DFT results

formula	symmetry	case	theory	remark	result
InPdLi2	#216	-	r²SCAN + spin-orbit coupling	not checked against measurements	ρ₀ × λ, isotropic constant electron mean free path 9.07 ×10⁻¹⁶ Ω m²
reaction MoO2(CH3C(O)CHC(CH2)O)(acac)* → MoO2(acac)* + CH3C(O)CHC(CH2)O* on Mo(321)	-	acac: acetylacetonate	harmonic transition-state theory on RPBE//rev-vdW-DF2	the barrier may be far too high, as the path may not begin at the reactant's lowest pose; an earlier saddle may be higher	log10 k_fwd (s⁻¹) at 200 °C 5.9; log10 k_fwd (s⁻¹) at 300 °C 7.3; log10 k_fwd (s⁻¹) at 400 °C 8.2; base-10 logarithm of the per-site reverse rate constant in s⁻¹ at 300 °C and unit coverages -4.2
nitrogen vacancy near the Si3N4/Si(001) interface	-	0.1 Å into the Si from interface 1, total charge +2, reaction: H in the N vacancy → the vacancy + H on a nearby anion	HSE06 + transition-state theory with a kT/h prefactor	one path at one site in one model; the products have a lower arrangement; not checked against measurements	zero-point-corrected log10 of the reverse reaction rate in s⁻¹ at 125 °C -1.4; zero-point-corrected log10 of the reverse reaction rate in s⁻¹ at 400 °C 4.7
an isolated pair of neutral Li and Mg atoms	-	lowest electronic state found, relative to the separate atoms	scalar-relativistic LDA	not checked against measurements	energy relative to the separated atoms at R = 1.2 Å 8.459 eV; energy relative to the separated atoms at R = 1.3 Å 6.574 eV; energy relative to the separated atoms at R = 1.4 Å 5.164 eV; energy relative to the separated atoms at R = 1.5 Å 4.058 eV; energy relative to the separated atoms at R = 1.6 Å 3.170 eV; energy relative to the separated atoms at R = 1.8 Å 1.886 eV
one K atom on free-standing pristine monolayer 1T-HfS2	-	-	rev-vdW-DF2 on r²SCAN+rVV10 geometries	not checked against measurements; may not be converged	trans-sheet penetration energy barrier measured from the as-landed position 6.40 eV
Sr-doped ferroelectric ZrO2 (Pca21, 6.25% cation substitution, 3.12% of O sites vacant for charge compensation) with dopants filling adjacent (001) cation planes one after another	-	zero stress, Zr30Sr2O62 supercell, lowest-energy unconstrained polarization switching path found for 32 formula units	r²SCAN+rVV10	-	transition-state volume per cation 34.17 Å^3; calculated energy gap (at the transition state) 4.1 eV
adsorbate-free monoclinic WO3(001) surface	-	ordered monolayer of the sulfonic acid C4H10O3S (R-SO3H → RSO3* + H*, R = butyl, H* on a surface anion), grafting density 1.84 molecules/nm², 1 per simulation cell	rev-vdW-DF2	this kind of calculation missed its lab check; such changes were mostly too negative; protons moved, so the layer isn't quite the equation's product	work function change upon coating (vacuum level shift, no band bending) -0.88 eV
one CO molecule on free-standing nanoporous monolayer h-BN (one six-atom ring removed, 6 rim atoms each terminated by one H)	-	at the penetration transition state	r²SCAN+rVV10	-	calculated Γ-point energy gap Eg in a supercell with 72 sheet atoms 3.58 eV